With HSE06, we obtain for Si3Ge2Sn in I-4m2, no. 119 (-2.4% uniaxial strain parallel to [001]) a computed energy band gap of 0.64 eV. Experiment gives Si0.5Ge0.5 (alloy, amorphous) an optical gap of 1.45 eV (film, hydrogenated a-Si,Ge:H, about 50 at.% Ge, glow discharge, Tauc plot). With HSE03, we obtain for zinc-blende Si0.5Ge0.5 ([001]–[110] shear strain: +4.5%) a computed energy band gap of 0.68 eV. Calculations on Co7Ag in Fm-3m, no. 225 (in the Co7Cu lattice) with PBEsol yield a computed energy band gap of 0.00 eV. With LDA, we obtain for HfTaV4 in F-43m a computed energy band gap of 0.00 eV.